When Ga on Si's site next to interstitial Cr in diamond cubic Si [Fd-3m] (charge 0, spin 5/2, about C3v symmetry, nucleus: Cr with 9 Si at 2.50 to 2.76 Å and 1 Ga at 2.51 Å, part of the defect and with the most spin) is calculated with PBEsol on HSE06 geometries (remark: transition-metal guests' couplings missed their lab check; the orbital term is left out, and may be large), the ⁵³Cr isotropic hyperfine parameter a is 13.2 MHz and the chromium-53 anisotropic hyperfine coupling T (A∥ = a_iso + 2T) is 0.15 MHz.